First-principles data

[HSEsol] Cs5Bi3Br10F4 in Fm-3m: energy of formation = -1.68 eV per atom
[r²SCAN] Mg6ZnFe17O31N in P1: volume = 10.4 Å³ per atom
[r2SCAN+U+rVV10] W2MoO7 in P-1: volume = 11.7 Å³ per atom
[r2SCAN+DMFT at 600 K with U = 5 eV and a fixed double counting, paramagnetic] Ni2Pd5Sn in P4/mmm, u: 5.0, double counting: fixed, bands: r2scan, kelvin: 600: paramagnet's gap by DMFT = 0.0 eV, paramagnet's largest lasting local moment along one axis by DMFT = 0.52 μB, largest instantaneous local moment along one axis by DMFT = 1.06 μB
[HSE06] ordered Ba0.75Ca0.25O in Amm2: computed least direct gap = 3.75 eV
[r2SCAN+U] LiMoO2 in I4_1/amd: net moment per magnetic atom with spins free to turn = 0.00 μB
[r2SCAN+U] FeO in I4/mmm: density = 5.75 g/cm³ [observed: FeO (wüstite, Fm-3m): density 5.7 g/cm³]
[r2SCAN+rVV10] LaVP2 in P4/nmm: energy of formation = -1.19 eV per atom